compound; case; functional; remark; result
amorphous ternary oxide containing indium and zinc in a mole ratio of 5 to 1; "In atom (bonded to 6 O; to 5 O without the defect; 2.75 Å from the defect) at interstitial H (charge +1; as a hydroxyl; nearest metals Zn at 2.4 Å, In at 2.6 Å, Zn at 2.7 Å, In at 2.7 Å and In at 2.8 Å)"; HSE06 on r2SCAN geometries; "such values missed their lab check, which had only other elements; a learned potential made the glass"; ¹¹⁵In quadrupolar coupling constant C_Q -251 MHz
amorphous In-Ga-Zn oxide (In:Ga:Zn = 3:2:1); In atom (bonded to 5 O at 2.06 to 2.20 Å) (the higher in coupling of 2 such), defect-free, quenched sample 8; HSE06 on r2SCAN geometries; "such values missed their lab check, which had only other elements; a learned potential made the glass"; ¹¹⁵In quadrupolar coupling constant C_Q 301 MHz
amorphous multicomponent oxide with In, Ga and Zn cations in a mole ratio of 3:1:1; "In atom (bonded to 6 O; to 5 O without the defect; 3.83 Å from the defect) at interstitial H (charge -1; as H on metal; nearest metals Zn at 1.6 Å, In at 1.9 Å, In at 3.0 Å, In at 3.4 Å and In at 3.5 Å)"; LAK on r2SCAN geometries; "such values missed their lab check, which had only other elements; a learned potential made the glass; usually not the lowest form at this charge"; ¹¹⁵In quadrupolar coupling constant C_Q -173 MHz
amorphous multicomponent oxide with In, Ga and Zn cations in a mole ratio of 10:1:1; In atom (bonded to 6 O at 2.13 to 2.24 Å), defect-free, quenched sample 5; HSE06 on r2SCAN geometries; "such values missed their lab check, which had only other elements; a learned potential made the glass"; ¹¹⁵In quadrupolar coupling constant C_Q 102 MHz
amorphous ternary oxide containing indium and zinc in a mole ratio of 1 to 1; "In atom (bonded to 5 O; 2.60 Å from the defect) at interstitial H (charge +1; as a hydroxyl; nearest metals In at 2.6 Å, Zn at 2.6 Å, In at 2.6 Å, In at 2.7 Å and In at 3.2 Å)"; LAK on r2SCAN geometries; "such values missed their lab check, which had only other elements; a learned potential made the glass"; ¹¹⁵In quadrupolar coupling constant C_Q -347 MHz
amorphous In-Ga oxide (In:Ga = 1:1); "In atom (bonded to 6 O; 3.03 Å from the defect) at an O vacancy holding two H (charge +2; as one H on metal and a hydroxyl; the missing O was bonded to 2 In and 1 Ga; nearest metals Ga at 1.8 Å, In at 2.3 Å, In at 2.9 Å, In at 3.7 Å and Ga at 3.7 Å)"; LAK on r2SCAN geometries; "such values missed their lab check, which had only other elements; a learned potential made the glass"; ¹¹⁵In quadrupolar coupling constant C_Q 163 MHz
amorphous multicomponent oxide with In, Ga and Zn cations in a mole ratio of 2:1:2; "In atom (bonded to 6 O; 3.46 Å from the defect) at interstitial H (charge -1; as H on metal; nearest metals Ga at 1.6 Å, Ga at 1.9 Å, Zn at 3.1 Å, In at 3.1 Å and Ga at 3.4 Å)"; r²SCAN; "such values missed their lab check, which had only other elements; a learned potential made the glass; usually not the lowest form at this charge; includes a lasting rearrangement of the glass"; "¹¹⁵In quadrupolar coupling constant C_Q 81 MHz; EFG tensor asymmetry 0.65"
amorphous ternary oxide containing indium and zinc in a mole ratio of 2 to 1; "In atom (bonded to 5 O; 3.85 Å from the defect) at an O vacancy with one H 3.3 Å away (charge -1; as H on metal; the missing O was bonded to 3 In and 1 Zn; the metals nearest to the vacant site are In at 1.8 Å, In at 1.9 Å, In at 2.0 Å, In at 3.4 Å and In at 3.5 Å)"; LAK on r2SCAN geometries; "such values missed their lab check, which had only other elements; a learned potential made the glass; metals trap two of the electrons, and in HSE06 such forms are almost never as stable as charge +1"; ¹¹⁵In quadrupolar coupling constant C_Q 179 MHz
amorphous multicomponent oxide with In, Ga and Zn cations in a mole ratio of 2:1:3; "In atom (neighbours O at 2.13, 2.16, 2.19, 2.25 and 2.27 Å; H at 1.92 Å; nearest metal Zn at 3.20 Å; 1.92 Å from the defect) at an O vacancy holding two H (charge +2; as one H on metal and a hydroxyl; the missing O was bonded to 3 In and 1 Zn; nearest metals In at 2.1 Å, In at 2.1 Å, Zn at 2.5 Å, In at 2.6 Å and Zn at 3.2 Å)"; LAK on r2SCAN geometries; "such values missed their lab check, which had only other elements; a learned potential made the glass"; "¹¹⁵In quadrupolar coupling constant C_Q 200 MHz; EFG tensor asymmetry 0.20"
amorphous ternary oxide containing indium and gallium in a mole ratio of 2 to 1; In atom (bonded to 6 O at 2.13 to 2.32 Å), defect-free, quenched sample 6; r²SCAN; "such values missed their lab check, which had only other elements; a learned potential made the glass"; "¹¹⁵In quadrupolar coupling constant C_Q -169 MHz; EFG tensor asymmetry 0.53"